Computed values

(111) face of bare rhodium, ordered monolayer of the phosphonic acid C11H23O3P (R-PO(OH)2 → RPO3H* + ½ H2, R = undec-10-enyl), 4.6 molecules per nm², 2 per cell
functional: rev-vdW-DF2
remark: not checked against measurements
monolayer formation energy per molecule from the uncoated substrate and the vapor (negative values favorable): -2.25 eV
grafting energy per unit area from the vapour onto the ungrafted surface (negative = favourable): -10.3 eV/nm²
work function of the bare surface: 5.46 eV

(111) face of bare silver, ordered monolayer of the alkyne C10H18 (R-C≡CH → RCC* + ½ H2, R = octyl), 4.63 molecules per nm², 1 per cell
functional: BEEF-vdW on rev-vdW-DF2 geometries
remark: not checked against measurements
monolayer formation energy per molecule from the uncoated substrate and the vapor (negative values favorable): -0.16 eV
work function of the bare surface: 4.64 eV

hydroxylated wurtzite ZnO(0001), with 5.6 bridging OH per nm², ordered monolayer of the silanetriol C4H12O3Si (O-H* + R-Si(OH)3 → O-Si(OH)2R* + H2O, R = butyl), 3.7 molecules per nm², 2 per cell
functional: rev-vdW-DF2
remark: not checked against measurements; the polar slab has an unscreened field; the silanes aren't cross-linked; protons moved, so the layer isn't quite the equation's product; includes a rearrangement of the surface
monolayer formation energy per molecule from the uncoated substrate and the vapor (negative values favorable): -1.79 eV
grafting energy per unit area from the vapour onto the ungrafted surface (negative = favourable): -6.6 eV/nm²

unfunctionalized NiAl(110), ordered monolayer of the phosphonic acid C12H27O3P (R-PO(OH)2 → RPO3H* + ½ H2, R = dodecyl), 4.33 molecules per nm², 1 per cell
functional: r²SCAN+rVV10 on rev-vdW-DF2 geometries
remark: not checked against measurements
monolayer formation energy per molecule from the uncoated substrate and the vapor (negative values favorable): -3.32 eV
work function of the bare surface: 4.90 eV

(110) face of bare copper, ordered monolayer of the carboxylic acid C11H5F17O2 (R-COOH → RCOO* + ½ H2, R = 1H,1H,2H,2H-perfluorodecyl), 2.79 molecules per nm², 1 per cell
functional: rev-vdW-DF2
remark: not checked against measurements; a thicker slab binds a little more weakly
monolayer formation energy per molecule from the uncoated substrate and the vapor (negative values favorable): -1.71 eV
grafting energy per unit area from the vapour onto the ungrafted surface (negative = favourable): -4.8 eV/nm²

clean rutile SnO₂(110), ordered monolayer of the carboxylic acid C12H24O3 (R-COOH → RCOO* + H*, R = 11-hydroxyundecyl, H* on a surface anion), 2.33 molecules per nm², 1 per cell
functional: r²SCAN+rVV10 on rev-vdW-DF2 geometries
remark: not checked against measurements; sensitive to the slab's thickness
monolayer formation energy per molecule from the uncoated substrate and the vapor (negative values favorable): -3.79 eV

(111) face of bare aluminum, ordered monolayer of the thiol C11H22S (R-SH → RS* + ½ H2, R = undec-10-enyl), 4.15 molecules per nm², 2 per cell
functional: rev-vdW-DF2
remark: not checked against measurements; a thicker slab binds a little more weakly
monolayer formation energy per molecule from the uncoated substrate and the vapor (negative values favorable): -2.04 eV
grafting energy per unit area from the vapour onto the ungrafted surface (negative = favourable): -8.5 eV/nm²

clean (1̄11) surface of monoclinic HfO₂, ordered monolayer of the carboxylic acid C12H25NO2 (R-COOH → RCOO* + H*, R = 11-aminoundecyl, H* on a surface anion), 2.29 molecules per nm², 1 per cell
functional: optB88-vdW on rev-vdW-DF2 geometries
remark: not checked against measurements
monolayer formation energy per molecule from the uncoated substrate and the vapor (negative values favorable): -3.85 eV

clean (001) surface of monoclinic ZrO₂, ordered monolayer of C6H6O (R-OH → RO* + H*, R = phenyl, H* on a surface anion), 2.48 molecules per nm², 2 per cell
functional: optB88-vdW on rev-vdW-DF2 geometries
remark: not checked against measurements; the surface may rebuild to a lower form
monolayer formation energy per molecule from the uncoated substrate and the vapor (negative values favorable): -2.28 eV

(110) face of bare tantalum, ordered monolayer of the sulfonic acid C8H18O3S (R-SO3H → RSO3* + ½ H2, R = octyl), 4.35 molecules per nm², 1 per cell
functional: optB88-vdW on rev-vdW-DF2 geometries
remark: not checked against measurements
monolayer formation energy per molecule from the uncoated substrate and the vapor (negative values favorable): -3.45 eV

(111) face of bare nickel, ordered monolayer of the alkyne C10H18 (R-C≡CH → RCC* + ½ H2, R = octyl), 4.81 molecules per nm², 1 per cell
functional: rev-vdW-DF2
remark: not checked against measurements
monolayer formation energy per molecule from the uncoated substrate and the vapor (negative values favorable): -2.47 eV
grafting energy per unit area from the vapour onto the ungrafted surface (negative = favourable): -11.9 eV/nm²
work function of the bare surface: 5.36 eV

bare tetragonal SrTiO3(001), TiO2-ended, ordered monolayer of the carboxylic acid C19H38O2 (R-COOH → RCOO* + H*, R = octadecyl, H* on a surface anion), 3.3 molecules per nm², 1 per cell
functional: rev-vdW-DF2
remark: not checked against measurements
monolayer formation energy per molecule from the uncoated substrate and the vapor (negative values favorable): -3.64 eV
grafting energy per unit area from the vapour onto the ungrafted surface (negative = favourable): -12.0 eV/nm²

clean rutile TiO₂(110), ordered monolayer of the carboxylic acid C12H25NO2 (R-COOH → RCOO* + H*, R = 11-aminoundecyl, H* on a surface anion), 2.61 molecules per nm², 1 per cell
functional: optB88-vdW on rev-vdW-DF2 geometries
remark: not checked against measurements; sensitive to the slab's thickness
monolayer formation energy per molecule from the uncoated substrate and the vapor (negative values favorable): -3.09 eV

(0001) face of bare cobalt, ordered monolayer of the carboxylic acid C12H22O2 (R-COOH → RCOO* + ½ H2, R = undec-10-enyl), 4.76 molecules per nm², 1 per cell
functional: rev-vdW-DF2
remark: not checked against measurements
monolayer formation energy per molecule from the uncoated substrate and the vapor (negative values favorable): -1.87 eV
grafting energy per unit area from the vapour onto the ungrafted surface (negative = favourable): -8.9 eV/nm²
work function of the bare surface: 5.23 eV

unfunctionalized RuAl(110), ordered monolayer of the thiol C18H38S (R-SH → RS* + ½ H2, R = octadecyl), 3.19 molecules per nm², 2 per cell
functional: BEEF-vdW on rev-vdW-DF2 geometries
remark: not checked against measurements; r2SCAN+rVV10's magnetism here may be an artefact
monolayer formation energy per molecule from the uncoated substrate and the vapor (negative values favorable): -2.92 eV
work function of the bare surface: 4.91 eV

α-Al₂O₃ (surface orientation (11̄02), no adsorbates), ordered monolayer of the amine C18H39N (R-NH2 → RNH2*, R = octadecyl), 4.11 molecules per nm², 1 per cell
functional: r²SCAN+rVV10 on rev-vdW-DF2 geometries
remark: not checked against measurements
monolayer formation energy per molecule from the uncoated substrate and the vapor (negative values favorable): -3.41 eV

bare GaN(10-10), ordered monolayer of the carboxylic acid C7HF5O2 (R-COOH → RCOO* + H*, R = pentafluorophenyl, H* on a surface anion), 3.04 molecules per nm², 1 per cell
functional: BEEF-vdW on rev-vdW-DF2 geometries
remark: not checked against measurements
monolayer formation energy per molecule from the uncoated substrate and the vapor (negative values favorable): -3.57 eV

(111) face of bare iridium, ordered monolayer of the phosphonic acid C18H39O3P (R-PO(OH)2 → RPO3H* + ½ H2, R = octadecyl), 5.24 molecules per nm², 1 per cell
functional: optB88-vdW on rev-vdW-DF2 geometries
remark: not checked against measurements; a thicker slab probably binds a little more strongly
monolayer formation energy per molecule from the uncoated substrate and the vapor (negative values favorable): -3.27 eV

(110) face of bare tungsten, ordered monolayer of the phosphonic acid C18H39O3P (R-PO(OH)2 → RPO3H* + ½ H2, R = octadecyl), 3.54 molecules per nm², 1 per cell
functional: r²SCAN+rVV10 on rev-vdW-DF2 geometries
remark: not checked against measurements
monolayer formation energy per molecule from the uncoated substrate and the vapor (negative values favorable): -4.27 eV
work function of the bare surface: 5.01 eV

unfunctionalized AlN(101̄0), ordered monolayer of C6H6O (R-OH → RO* + H*, R = phenyl, H* on a surface anion), 2.59 molecules per nm², 2 per cell
functional: r²SCAN+rVV10 on rev-vdW-DF2 geometries
remark: not checked against measurements
monolayer formation energy per molecule from the uncoated substrate and the vapor (negative values favorable): -4.16 eV